Calculated properties

- Cs3K3H4F2 (C2): PET-MAD-S 1.6 (machine-learned potential) volume 25.7 Å³ per atom
- InAu3Sn (Pmmn): PET-OMat-S (machine-learned potential) volume 22.0 Å³ per atom
- Zn₅SeTe₄ (Cm, No. 8): r²SCAN volume 27.3 Å³ per atom
- CoIrGe2 (P21): SevenNet-0 (machine-learned potential) volume 14.3 Å³ per atom
- La₃Rh₂CuIn₃ (P6̄2m, No. 189): PET-OMAD-S (machine-learned potential) volume 22.3 Å³ per atom
- VPdS2 (P-6m2): PET-OMAD-S (machine-learned potential) volume 15.1 Å³ per atom
- Y₂SSe₂ (C2/m, No. 12): HSE volume 27.7 Å³ per atom
- BiTeSe₄ (P2/m, No. 10): r2SCAN+D3(BJ) volume 27.6 Å³ per atom